First-principles data

chalcopyrite MgGeP2, [100]–[001] shear strain: +1.5%; HSE06; lowest optical phonon at the zone centre (negative if imaginary) 115.0 cm⁻¹